First-principles data

wurtzite AlN (space group P63mc), S on N's site next to Ti on Al's site, charge 0, spin 1, about C3v symmetry, nucleus: Al with 4 N at 1.84 to 1.91 Å, 3.19 Å from the atom with the most spin, mean of 6 alike by r2SCAN on HSE06 geometries (remark: the isotropic part lacks core polarization) => ²⁷Al isotropic hyperfine coupling constant 3.34 MHz, ²⁷Al dipolar hyperfine coupling b (A_∥ = a_iso + 2b) 0.47 MHz
α-Al2O3, Ca(Al)-Cl(O) pair, charge +2, spin 1, about C1 symmetry, nucleus: Al with 6 O at 1.80 to 2.11 Å, 5.9 Å from the atom with the most spin by PBEsol on HSE06 geometries (remark: the isotropic part lacks core polarization) => ²⁷Al isotropic hyperfine coupling constant -7.39 MHz, ²⁷Al dipolar hyperfine coupling b (A_∥ = a_iso + 2b) 0.09 MHz